First-principles data

crystal  system  theory  remark  activation energy E_a (reference: reactants adsorbed separately) [eV]
surface reaction BH3(ads) + Cl(ads) → BH2(ads) + HCl(ads) on Mo(110) bearing 5.3 preadsorbed Cl per nm²  1.12 nm² cell  RPBE//rev-vdW-DF2  the layer rearranges into a higher form than its reference, and a lower one may exist  1.83